Computed values

| Compound | Space group | System | Method | Remark | E_vac − EF [eV] | observed |
|---|---|---|---|---|---|---|
| titanium(III) nitride (TiN) | Fm-3m, cubic | (7 -1 1)-oriented surface, unreconstructed, vicinal to (100), lowest-energy edge termination in PBEsol at midway chemical potentials, whose least coordinated atom is N with 3 neighbours, with 0.5 more N atoms per period than the crystal and its terraces would have | PBEsol | not checked against measurements | 3.71 | - |
| single-crystal nickel with (110) surface orientation | - | - | RPBE | - | 4.36 | - |
| Cu(111) with Bi in a quarter of its top layer | - | - | RPBE | the added element's arrangement is assumed | 3.81 | - |
| NiSi | Pnma | (111) surface, outer planes as cut: Si/Si/Ni/Si at depths of 0.0/0.1/0.2/0.4 Å, axes: 5.2 × 3.4 × 5.6 Å | RPBE//rev-vdW-DF2 | not checked against measurements | 4.71 | NiSi (Pnma): work function 4.7 eV |
| cobalt disilicide (CoSi2) | - | (110) surface plane, fluorite structure, unreconstructed, terrace ending in a whole Si-Co-Si layer, vicinal to (111), third lowest-energy edge termination in PBEsol at midway chemical potentials, whose least coordinated atom is Co with 4 neighbours, with 1 fewer Si atom per period than the crystal and its terraces would have | RPBE on rescaled PBEsol geometries | not checked against measurements | 4.28 | - |
| Rh2Si(101) slab | Pnma, orthorhombic | outer planes as cut: Rh/Rh/Si/Rh at depths of 0.0/0.2/0.5/0.8 Å, axes: 5.5 × 3.9 × 7.4 Å | r2SCAN+rVV10//rev-vdW-DF2 | not checked against measurements | 4.75 | - |
| moly disilicide (MoSi2) | - | (3 2 -1)-oriented surface, C11b structure, unreconstructed, vicinal to (110), third lowest-energy edge termination in PBEsol at midway chemical potentials, whose least coordinated atom is Mo with 5 neighbours, with 1 fewer Si atom per period than the crystal and its terraces would have | RPBE on rescaled PBEsol geometries | not checked against measurements | 3.67 | - |
| dinickel silicide (Ni2Si) | Pnma, orthorhombic | (101) surface plane, outer planes as cut: Si/Ni/Ni/Ni at depths of 0.0/0.3/0.6/0.7 Å, axes: 5.0 × 3.7 × 7.0 Å | optB88-vdW//rev-vdW-DF2 | not checked against measurements | 5.13 | Ni2Si (Pnma): work function 4.94 eV |
| vanadium trialuminide (VAl3) | I4/mmm, tetragonal | (211) surface plane, outer planes as cut: Al/Al/Al/V at depths of 0.0/0.4/0.8/1.2 Å, axes: 3.8 × 3.8 × 8.3 Å | RPBE//rev-vdW-DF2 | not checked against measurements | 4.14 | - |
| HfSi | Pnma | (111) surface, outer planes as cut: Hf/Si/Hf/Si at depths of 0.0/0.3/0.4/1.1 Å, axes: 6.9 × 3.8 × 5.2 Å | r2SCAN+rVV10//rev-vdW-DF2 | not checked against measurements | 3.64 | - |
| bare cubic TaN(100), distorted | - | - | RPBE on r2SCAN+rVV10 geometries | the thin slab distorts; the surface is metastable, as it has a lower form | 3.18 | - |
| bare RuO2(110) | - | - | r2SCAN on r2SCAN+rVV10 geometries | - | 5.72 | - |
| elemental rhodium (Rh) | Fm-3m, cubic | (132) surface plane, unreconstructed, vicinal to (111) | RPBE on rescaled PBEsol geometries | not checked against measurements | 4.52 | Rh (fcc, Fm-3m): work function 4.98 eV (298 K) |
| Ta(100) | - | - | RPBE | - | 3.62 | - |
| CuAl(100) slab | C2/m, monoclinic | outer planes as cut: Cu/Al/Al/Cu at depths of 0.0/0.9/1.2/1.3 Å, axes: 12.1 × 4.1 × 6.9 Å | optB88-vdW//rev-vdW-DF2 | not checked against measurements | 4.43 | - |
| WSi2 | I4/mmm | (103) surface, axes: 3.2 × 3.2 × 7.9 Å | rev-vdW-DF2 | not checked against measurements | 4.73 | WSi2 (I4/mmm): work function 4.62 eV |
| Co-alloyed Al(111), with a top-layer Co fraction of 0.25 | - | - | r2SCAN+rVV10 | the slab's magnetism may be an artefact; the clean slab's structure differs between functionals; the added element's arrangement is assumed | 4.07 | - |
| scandium trialuminide (Al3Sc) | - | (332) surface plane, L12 structure, unreconstructed, vicinal to (111), second lowest-energy edge termination in PBEsol at midway chemical potentials, whose least coordinated atom is Sc with 7 neighbours, with 0.33 more Sc atoms per period than the crystal and its terraces would have | r2SCAN+rVV10 on rescaled PBEsol geometries | not checked against measurements | 4.19 | - |
| pentatitanium trisilicide (Ti5Si3) | P6_3/mcm, hexagonal | (10-10) surface plane, outer planes as cut: Ti2Si2/Ti2/Ti2/Si2 at depths of 0.0/1.6/2.2/2.5 Å | optB88-vdW//rev-vdW-DF2 | not checked against measurements | 4.11 | Ti5Si3 (P63/mcm): work function 3.71 eV |
| Ag | Fm-3m | (650) surface, unreconstructed, vicinal to (110) | r2SCAN+rVV10 on rescaled PBEsol geometries | not checked against measurements | 4.15 | Ag (Fm-3m): work function 4.7 eV (clean surface) |
| Mo3Al(210) slab | Pm-3n, cubic | outer planes as cut: AlMo4/Mo/Al/Mo at depths of 0.0/0.6/1.1/1.7 Å | rev-vdW-DF2 | not checked against measurements | 4.68 | - |
| Ni2Al3(01-11) slab | P-3m1, trigonal | outer planes as cut: Ni/Al/Ni/Al at depths of 0.0/0.5/1.1/1.4 Å, axes: 4.0 × 4.0 × 4.9 Å | RPBE//rev-vdW-DF2 | not checked against measurements | 4.36 | - |
| Ir-alloyed W(110), with a top-layer Ir fraction of 0.25 | - | - | r2SCAN+rVV10 | the added element's arrangement is assumed | 4.91 | - |
| single-crystal platinum with (110) surface orientation | - | - | PBEsol | - | 5.30 | - |